{"compound": "formation of HCl* and Zn* from ZnCl* and H* on Ru(0001)", "method": "harmonic transition-state theory on RPBE//rev-vdW-DF2", "log10 of the site-normalized forward rate constant in s⁻¹ at unit coverages, 200 °C": -4.2, "log10 of the site-normalized forward rate constant in s⁻¹ at unit coverages, 300 °C": -1.0, "log10 of the site-normalized forward rate constant in s⁻¹ at unit coverages, 400 °C": 1.4, "base-10 logarithm of the per-site reverse rate constant in s⁻¹ at 300 °C and unit coverages": 13.1}
{"compound": "the reaction AlHF* → AlF* + H* on Al/Co-terminated CoAl(110)", "method": "optB88-vdW//rev-vdW-DF2", "remark": "this method puts whole depositions too far uphill", "reaction energy with each species adsorbed separately [eV]": -0.15}